Simulation summary

clinopyroxene CaZnGe2O6 by DFT-HSE06 → energy of formation -2.03 eV per atom